r2SCAN meta-GGA predicts that the (111) surface plane of GdV2Al20 intermetallic (Fd-3m, No. 227) (terminated by half a plane of Gd over 3 Al) has a mean surface energy γ of 1.10 J m-2 and an isotropic part of the mean tensile surface stress of 2.4 N/m.
r2SCAN meta-GGA predicts that the (021) surface of Cu2TeS3 (Cc) (ending in S over Cu and S and, on the other side, ending in Cu over S) has a mean surface energy γ of 0.21 J m-2 and an isotropic part of the mean tensile surface stress of 0.4 N/m.
r2SCAN+rVV10 gives the (110) surface of La2InBi5 (Cmmm) (ending in La over Bi and, on the other side, ending in 2 Bi over La) a mean surface energy γ of 0.73 J m-2 and an isotropic part of the mean tensile surface stress of 0.8 N/m.
r2SCAN meta-GGA gives the (101) surface plane of palladium arsenide Pd3As (I-4, No. 82) (terminated by As over Pd and Pd and, on the other side, terminated by Pd over Pd and PdAs) a mean surface energy γ of 1.28 J m-2 and an isotropic part of the mean tensile surface stress of 2.0 N/m.
r2SCAN+rVV10 predicts that the (001) surface plane of Cu2HgSnTe3S (Cm, No. 8) (terminated by half a plane of Cu over 2 Te and, on the other side, terminated by half a plane of Cu over Te) has a mean surface energy γ of 0.43 J m-2 and an isotropic part of the mean tensile surface stress of 0.0 N/m.
r2SCAN meta-GGA gives the (001) surface plane of Ag2Al2Se3S (C2, No. 5) (terminated by Se over Al and, on the other side, terminated by Ag over Se) a mean surface energy γ of 0.44 J m-2, an energy of occupied surface states above the valence band maximum of 0.13 eV and an isotropic part of the mean tensile surface stress of 0.1 N/m.
r2SCAN+U predicts that the (100) surface of Sr2CrTaO6 (Fm-3m) (ending in Sr2O2 over CrTaO4 and, on the other side, ending in CrTaO4 over Sr2O2) has a mean surface energy γ of 1.40 J m-2, an energy of occupied surface states above the valence band maximum of 0.38 eV, an E_CBM − ESS (lowest unoccupied surface state) of 0.19 eV and an isotropic part of the mean tensile surface stress of 2.0 N/m.
r2SCAN+rVV10 gives the (0001) surface plane of bismuth selenide Bi8Se7 (P-3m1, No. 164) (terminated by Bi over Bi, Se, Bi, Se, Bi, Se, Bi, Bi, Se, Bi, Se, Bi, Se, Se, Bi, Se, Bi, Se, Bi, Bi, Se, Bi, Se, Bi, Se, Bi, Bi, Se, Bi, Se, Bi, Se and Se and, on the other side, terminated by Se over Bi, Se, Bi, Se, Bi, Bi, Se, Bi, Se, Bi, Se, Se, Bi, Se, Bi, Se, Bi, Bi, Se, Bi, Se, Bi, Se, Bi, Bi, Se, Bi, Se, Bi, Se and Se) a mean surface energy γ of 0.21 J m-2, a cleavage energy of 26.0 meV/Å^2 and an isotropic part of the mean tensile surface stress of 0.7 N/m.
r2SCAN meta-GGA gives the (110) surface plane of Sr3Pt4Al4 intermetallic (I-43m, No. 217) (terminated by 2 Sr over Pt and, on the other side, terminated by Pt over Al) a mean surface energy γ of 1.14 J m-2 and an isotropic part of the mean tensile surface stress of 0.5 N/m.
r2SCAN meta-GGA gives the (011) surface plane of dysprosium copper germanide Dy2CuGe6 (Amm2, No. 38) (terminated by half a plane of Ge over Ge and Ge and, on the other side, terminated by half a plane of Ge over Dy, Ge and Ge) a mean surface energy γ of 0.94 J m-2 and an isotropic part of the mean tensile surface stress of 1.0 N/m.
r2SCAN meta-GGA gives the (001) surface plane of Ti4ZnGa3 intermetallic (Fmmm, No. 69) (terminated by 2 Ti over 2 Ga and, on the other side, terminated by ZnGa over 2 Ti) a mean surface energy γ of 2.12 J m-2 and an isotropic part of the mean tensile surface stress of 1.1 N/m.
r2SCAN meta-GGA predicts that the (001) surface plane of CaIn intermetallic (I4/mmm, No. 139) (terminated by 4 In over Ca and, on the other side, terminated by Ca over 2 Ca) has a mean surface energy γ of 0.96 J m-2 and an isotropic part of the mean tensile surface stress of -0.1 N/m.
r2SCAN meta-GGA predicts that the (01-12) surface plane of Mg4PdPt2Ag intermetallic (R-3m, No. 166) (terminated by half a plane of PdAg over 2 Mg) has a mean surface energy γ of 1.26 J m-2 and an isotropic part of the mean tensile surface stress of 1.7 N/m.
r2SCAN+rVV10 gives the (101) surface plane of cadmium zinc selenide CdZn2Se3 (Cc, No. 9) (terminated by Se over CdZn2Se) a mean surface energy γ of 0.52 J m-2 and an isotropic part of the mean tensile surface stress of 0.3 N/m.
r2SCAN meta-GGA predicts that the (11-20) surface plane of Sc3PdPt2In3 intermetallic (P-62m, No. 189) (terminated by In over 2 Sc and, on the other side, terminated by 2 In over PdPt2) has a mean surface energy γ of 1.50 J m-2 and an isotropic part of the mean tensile surface stress of 1.5 N/m.
r2SCAN meta-GGA predicts that the (0001) surface plane of BaAu5 intermetallic (P6/mmm, No. 191) (terminated by BaAu2 over 3 Au and, on the other side, terminated by 3 Au over BaAu2) has a mean surface energy γ of 0.89 J m-2 and an isotropic part of the mean tensile surface stress of 1.6 N/m.
r2SCAN meta-GGA predicts that the (110) surface plane of lanthanum cobalt carbide LaCoC2 (Cc, No. 9) (terminated by La over Co and, on the other side, terminated by La over C) has a mean surface energy γ of 1.73 J m-2 and an isotropic part of the mean tensile surface stress of 1.5 N/m.
r2SCAN meta-GGA gives the (001) surface of FePd5 (Cmmm) (ending in 3 Pd over FePd2 and, on the other side, ending in FePd2 over 3 Pd) a mean surface energy γ of 1.77 J m-2 and an isotropic part of the mean tensile surface stress of 2.0 N/m.
r2SCAN meta-GGA gives the (100) surface plane of IrGa3 intermetallic (P4_2/mnm, No. 136) (terminated by 2 Ga over 2 Ga and Ir and, on the other side, terminated by 2 Ga over Ir) a mean surface energy γ of 1.02 J m-2 and an isotropic part of the mean tensile surface stress of 0.8 N/m.
r2SCAN meta-GGA predicts that the (101) surface plane of tetragonal monostrontium ruthenate (I4/mcm, No. 140) (terminated by SrO over O and, on the other side, terminated by O over Ru) has a mean surface energy γ of 1.64 J m-2 and an isotropic part of the mean tensile surface stress of 0.6 N/m.
r2SCAN meta-GGA predicts that the (001) surface plane of calcium nickel silicide CaNi2Si2 (I4/mmm, No. 139) (terminated by Si over 2 Ni and, on the other side, terminated by Ca over Si) has a mean surface energy γ of 1.41 J m-2 and an isotropic part of the mean tensile surface stress of 0.2 N/m.
r2SCAN meta-GGA gives the (111) surface plane of Pd2ZrGa intermetallic (Fm-3m, No. 225) (terminated by Pd over Zr and, on the other side, terminated by Ga over Pd) a mean surface energy γ of 1.67 J m-2 and an isotropic part of the mean tensile surface stress of -0.7 N/m.
r2SCAN meta-GGA predicts that the (101) surface plane of chalcopyrite zinc germanium diarsenide (terminated by As over Zn, As and Ge and, on the other side, terminated by Zn over As and Ge) has a mean surface energy γ of 0.89 J m-2 and an isotropic part of the mean tensile surface stress of 1.3 N/m.
r2SCAN meta-GGA predicts that the (100) surface of Heusler ScPd2Al (Fm-3m) (ending in 2 Pd over ScAl and, on the other side, ending in ScAl over 2 Pd) has a mean surface energy γ of 1.74 J m-2 and an isotropic part of the mean tensile surface stress of 2.5 N/m.
r2SCAN meta-GGA predicts that the (100) surface plane of WFe4Pt intermetallic (F-43m, No. 216) (terminated by 2 Fe over W and, on the other side, terminated by Pt over 2 Fe) has a mean surface energy γ of 2.66 J m-2 and an isotropic part of the mean tensile surface stress of 2.3 N/m.
r2SCAN meta-GGA gives the (001) surface plane of Sr4ZnIn3 intermetallic (P4/mmm, No. 123) (terminated by Zn over Sr and, on the other side, terminated by Sr over In) a mean surface energy γ of 0.74 J m-2 and an isotropic part of the mean tensile surface stress of -0.2 N/m.
r2SCAN meta-GGA predicts that the (101) surface plane of alpha-BaZn2As2 (terminated by As over Zn) has a mean surface energy γ of 0.72 J m-2 and an isotropic part of the mean tensile surface stress of 0.3 N/m.
r2SCAN meta-GGA gives the (011) surface plane of double perovskite LiLa2IrO6 (terminated by half a plane of Li over O) a mean surface energy γ of 0.97 J m-2, an energy of occupied surface states above the valence band maximum of 0.19 eV and an isotropic part of the mean tensile surface stress of -0.3 N/m.
r2SCAN meta-GGA gives the (101) surface plane of lanthanum tin oxide La5Sn3O (I4/mcm, No. 140) (terminated by La over SnO and, on the other side, terminated by Sn over 3 La) a mean surface energy γ of 0.93 J m-2 and an isotropic part of the mean tensile surface stress of 0.7 N/m.
r2SCAN meta-GGA predicts that the (010) surface plane of magnesium aluminum oxide Mg5Al7O16 (P2/m, No. 10) (terminated by Mg2Al2O4 over 2 O and, on the other side, terminated by 2 O over 2 Al) has a mean surface energy γ of 1.90 J m-2 and an isotropic part of the mean tensile surface stress of -1.0 N/m.
r2SCAN meta-GGA gives the (001) surface plane of calcium zinc oxide Ca6Zn2O (P2_1/c, No. 14) (terminated by 2 Ca over O and, on the other side, terminated by Ca over 2 Zn) a mean surface energy γ of 0.65 J m-2 and an isotropic part of the mean tensile surface stress of 0.4 N/m.
r2SCAN meta-GGA gives the (110) surface plane of iridium silicide Ir3Si (I4/mcm, No. 140) (terminated by Ir2Si2 over Ir and, on the other side, terminated by Ir over 2 Ir) a mean surface energy γ of 3.08 J m-2 and an isotropic part of the mean tensile surface stress of 2.1 N/m.